Computed values

Ta$_2$AlC(0001) grown on Ge(111) | r2SCAN+rVV10 (remark: this method failed a lab check: work of separation) | W$_{sep}$ 3.24 J/m²
Fm-3m Co(110) on Aea2 Si2CN4(100) | r2SCAN+rVV10 (remark: this method failed a lab check: work of separation) | W$_{sep}$ 1.89 J/m²
Pm-3m KMgF3(110) on Pm-3m LaAlO3(110), fit 3 | r2SCAN+rVV10 | W$_{sep}$ 2.55 J/m² | shortest interatomic distance across the interface 1.91 Å | interface dipole Δ 0.0312 eV
Fm-3m NaCl(110) on R-3m SrCN2(01-12) | r2SCAN+rVV10 | W$_{sep}$ 0.749 J/m² | shortest interatomic distance across the interface 2.41 Å | interface dipole Δ 0.265 eV
CaF$_2$(110) grown on RbAgO(110) | r2SCAN+rVV10 | W$_{sep}$ 0.748 J/m² | shortest interatomic distance across the interface 2.37 Å | interface dipole Δ 1.16 eV
TiW(110) [bcc (110)] grown on Li$_3$N(10$\bar{1}$0) | r2SCAN+rVV10 (remark: this method failed a lab check: work of separation) | W$_{sep}$ 1.67 J/m²
BaAg$_5$(0001) grown on PtIn$_2$(111) | r2SCAN+rVV10 | W$_{sep}$ 1.64 J/m² | shortest interatomic distance across the interface 2.62 Å | work function of the film minus that of the substrate -0.208 eV
I4/mmm In(101) on I41/amd HfSiO4(100) | r2SCAN+rVV10 (remark: this method failed a lab check: work of separation) | W$_{sep}$ 0.547 J/m²
CaMg$_2$N$_2$(0001) grown on GeSe(100) | r2SCAN+rVV10 | W$_{sep}$ 0.795 J/m² | shortest interatomic distance across the interface 1.83 Å | interface dipole Δ -1.21 eV
cubic CdSe(110) grown on Dy$_2$O$_3$(110) | r2SCAN+rVV10 | W$_{sep}$ 0.681 J/m² | shortest interatomic distance across the interface 2.20 Å | interface dipole Δ 1.42 eV
Cmcm Pd3S(110) on I4mm BaSrTi2O6(100) [perovskite (110)] | r2SCAN+rVV10 (remark: this method failed a lab check: work of separation) | W$_{sep}$ 1.00 J/m²
Fm-3m KI(100) on Pmc21 ScAlN2(010) [wurtzite (10-10)] | r2SCAN+rVV10 | W$_{sep}$ 0.878 J/m² | shortest interatomic distance across the interface 2.79 Å | interface dipole Δ -0.366 eV